## clean (111) surface of copper, reaction Ru(EtCp)2 → C14H17Ru* + H* (by C-H scission; Ru(EtCp)2 = bis(ethylcyclopentadienyl)ruthenium), supercell area of 0.88 nm²
r²SCAN+rVV10 results
remark: this method missed its lab check on barriers; crowded by its periodic images
activation barrier (from the adsorbed state): 1.07 eV
transition-state energy (relative to the separated reactants): -0.04 eV